With PBEsol, we obtain for WC-type NbN (P-6m2) (applied [11-20]–[0001] shear of +1.2%) a lowest zone-center optical phonon frequency (negative if imaginary) of 516.8 1/cm.

Calculations on NiSc2O (R3m) with PBEsol yield a Hill shear modulus of 47.94 GPa, a Young's modulus E in the Hill approximation of 128.2 GPa, a stiffness matrix element C11 of 179.6 GPa, a stiffness matrix element C12 of 102.1 GPa, a stiffness matrix element C13 of 95.56 GPa and a stiffness matrix element C33 of 239.2 GPa.

With HSEsol, we obtain for CrCuTe4 (P2/m) (-1.5% biaxial strain in the (100) plane) a net spin moment of 0.50 μB per atom.

With r²SCAN+D3(BJ), we obtain for Re4S5Se3 (P3m1) a volume of 19.0 Å³/atom.

With r2SCAN, we obtain for Li3HF2 (Immm) a heat of formation of -2.25 eV per atom.

With r2SCAN, we obtain for HfNb2Mo3 (Amm2) (using the TiNb2Mo3 cell parameters) a mean nearest-neighbour distance of 2.693 Å and an average distance from the Hf site to its 14 nearest neighbors of 2.987 Å.

Calculations on AgCl3 (R-3m) with r2SCAN yield a heat of formation of -0.33 eV per atom.

Calculations on La2InFeO6 (R-3) with PBEsol (remark: not the ground state) yield a heat of formation of -2.45 eV per atom.